{"formula": "bare m-ZrO2(-111) surface", "case": "Zr atom (bonded to 4 N, and to 2 O of the surface) of intact adsorbed Zr(NMe2)4, θ = 0.75 nm⁻²", "xc": "r²SCAN ΔSCF on r²SCAN+rVV10 geometries", "remark": "not checked against measurements; at best metastable, as a reacted form is lower; less sure for a transition metal in a compound", "Zr 3d5/2 BE shift from Zr bonded to 4 N in gaseous Zr(NMe2)4 [eV]": 0.43, "initial-state part of the Zr 3d5/2 shift (relative to Zr bonded to 4 N in gaseous Zr(NMe2)4) [eV]": 1.33, "final-state (screening) part of the Zr 3d5/2 shift (relative to Zr bonded to 4 N in gaseous Zr(NMe2)4) [eV]": -0.90}